Q: What does r²SCAN give for ordered Sc₃As₀.₅P₁.₅ (space group P2₁/m, #11)?
A: The per-atom electron population of the occupied P(3p) states is 4.1 and the occupied P 3p band center relative to the Fermi level is -3.53 eV.

Q: What does r2SCAN+rVV10 give for PbSe₆Br₂ (space group C2/m, #12)?
A: The per-atom electron population of the occupied Pb(6s) states is 2.0, the occupied Pb 6s band centre relative to the VBM is -7.04 eV, the per-atom electron population of the occupied Pb(6p) states is 1.5, the per-atom electron population of the occupied Se(4p) states is 4.0, the per-atom electron population of the occupied Br(4p) states is 5.4 and the occupied Br 4p band centre relative to the VBM is -2.19 eV.

Task: estimate the r²SCAN result for Rh₂AuGa₂ intermetallic (space group P4/mbm, #127).
Answer: per-atom electron population of the occupied Rh(4d) states 8.5, occupied Rh 4d band center relative to the Fermi level -2.39 eV, per-atom electron population of the occupied Au(5d) states 9.7, occupied Au 5d band center relative to the Fermi level -4.53 eV, per-atom electron population of the occupied Ga(4s) states 1.1 and occupied Ga 4s band center relative to the Fermi level -7.47 eV

Q: What does r²SCAN give for Hf₃NiPdAuAl₃ (space group P-6, #174)?
A: The per-atom electron population of the occupied Hf(5d) states is 3.0, the occupied Hf 5d band center relative to the Fermi level is -2.67 eV, the per-atom electron population of the occupied Ni(3d) states is 8.9, the occupied Ni 3d band center relative to the Fermi level is -2.56 eV, the per-atom electron population of the occupied Pd(4d) states is 9.1 and the occupied Pd 4d band center relative to the Fermi level is -4.40 eV.

Task: estimate the r2SCAN+rVV10 result for Sn₂SiF₈ (space group C2/m, #12).
Answer: per-atom electron population of the occupied Sn(5s) states 1.8, occupied Sn 5s band centre relative to the VBM -2.67 eV, per-atom electron population of the occupied Sn(5p) states 0.8, occupied Sn 5p band centre relative to the VBM -3.51 eV, per-atom electron population of the occupied Si(3p) states 0.7 and occupied Si 3p band centre relative to the VBM -6.32 eV

Q: What does r²SCAN give for the samarium nickel germanide SmNiGe₃ (space group Cmmm, #65)?
A: The per-atom electron population of the occupied Sm(5d) states is 2.3, the occupied Sm 5d band center relative to the Fermi level is -2.79 eV, the per-atom electron population of the occupied Ni(3d) states is 8.9, the occupied Ni 3d band center relative to the Fermi level is -2.46 eV, the per-atom electron population of the occupied Ge(4s) states is 1.4 and the occupied Ge 4s band center relative to the Fermi level is -9.05 eV.

Task: estimate the r2SCAN+rVV10 result for the thallium bismuth plutonium telluride Tl₃BiPu₂Te₆ (space group C2/m, #12).
Answer: per-atom electron population of the occupied Tl(6s) states 1.9, occupied Tl 6s band centre relative to the VBM -4.84 eV, per-atom electron population of the occupied Tl(6p) states 1.1, per-atom electron population of the occupied Bi(6s) states 2.0, occupied Bi 6s band centre relative to the VBM -10.85 eV and per-atom electron population of the occupied Bi(6p) states 2.5

Task: estimate the r2SCAN+U result for NaFe₃(SO₄)₂(OH)₆ (space group C2, #5).
Answer: per-atom electron population of the occupied Fe(3d) states 5.6, occupied Fe 3d band centre relative to the VBM -5.85 eV, per-atom electron population of the occupied H(1s) states 0.3, occupied H 1s band centre relative to the VBM -6.06 eV, per-atom electron population of the occupied S(3p) states 1.2 and occupied S 3p band centre relative to the VBM -6.75 eV